Computed values

We ran HSE on Cr$_2$InO$_{12}$Sc$_3$ in Amm2, orthorhombic (remark: doubtful: it includes the strain energy of another functional's geometry) and found that its energy of mixing from In2CrO6 and Sc2CrO6 in the I-42m structure is 7.532 meV/atom.